Computed values

Compound; Space group; Case; Method; Formation energy [eV]
orthorhombic HfTa2NbC4 (hafnium tantalum niobium carbide); #65; neutral Ta on the Nb site (TaNb), 32-atom cell, from the pure elements; PBE; -0.11